MnWO4 (I-4m2) was studied in r²SCAN+U, where its states at the Fermi level equals 0.039 per eV per atom.
hexagonal Ca-Rh-Ga compound CaRh2Ga9 (P6/mmm, No. 191) was studied in DFT-r2SCAN, where its mean Bader charge (Ca) equals 1.43 e, its mean Bader charge (Rh) equals -1.07 e and its mean Bader charge (Ga) equals 0.08 e.
tetragonal Sr-Au-Ga compound Sr4AuGa (P4/mmm, No. 123) was studied in r²SCAN+rVV10, where its plasma frequency equals 2.94 eV, its rms Fermi velocity equals 4.36 ×10⁵ m/s, its resistivity times mean free path equals 28.6 ×10⁻¹⁶ Ω m², its lowest plasma frequency equals 1.85 eV, its highest plasma frequency equals 3.35 eV and its resistivity times mean free path along best axis equals 22.4 ×10⁻¹⁶ Ω m².
Within DFT-r2SCAN, Ti2NiIr (Fmmm) is found to have a volume of 14.3 Å³/atom.